DFT-r2SCAN predicts that Li4Zn3Ge (P-4m2) has a redness minus yellowness (a* − b*) of 22. DFT-r2SCAN predicts that cubic AuZnGe (F4̄3m) has a redness minus yellowness (a* − b*) of 16. DFT-r2SCAN gives rhombohedral Zr₂Al₄C₅ (R3̄m) a redness minus yellowness (a* − b*) of -9. DFT-r2SCAN predicts that BaAu2Ga2 (I4/mmm) has a redness minus yellowness (a* − b*) of 0.00.